K3ClI2 (P-3m1, No. 164), biaxially strained by +2.4% in the (11-20) plane, cell otherwise fixed by GGA-PBEsol → strain energy 4.072 meV/atom, mean in-plane stress σ_∥ (positive = tensile) 0.665 GPa
Sc3CoC4 (Immm), -3% uniaxial strain along [100], other dimensions held by PET-OMat-S (machine-learned potential) → strain energy 9.012 meV/atom, uniaxial stress (+ tensile, − compressive) -8.975 GPa
MnP-type iron monophosphide, ε_biax = -1% in the (001) plane by PET-OMat-S (machine-learned potential) (remark: not the ground state) → strain energy 2.773 meV/atom, mean in-plane stress σ_∥ (positive = tensile) -3.986 GPa
Al2PAs (P-4m2), -1% uniaxial strain along [110] by GGA-PBE → strain energy 0.558 meV/atom, uniaxial stress (+ tensile, − compressive) -0.771 GPa